- gas-phase reaction TaMeF4 → TaF4 + Me: PBE0-D3(BJ) Ta-C distance to the leaving ligand in the reactant 2.119 Å, total Wiberg-Mayer bond order to the leaving ligand 0.96, relaxed force constant of the bond that breaks 241 N/m, Bader charge on the leaving ligand in the reactant -0.36 e, electronic dissociation energy to unrelaxed fragments 370 kJ/mol
- gas-phase reaction TaMeCl4 → TaCl4 + Me: PBE0-D3(BJ) Ta-C distance to the leaving ligand in the reactant 2.130 Å, total Wiberg-Mayer bond order to the leaving ligand 0.95, relaxed force constant of the bond that breaks 212 N/m, Bader charge on the leaving ligand in the reactant -0.34 e, electronic dissociation energy to unrelaxed fragments 335 kJ/mol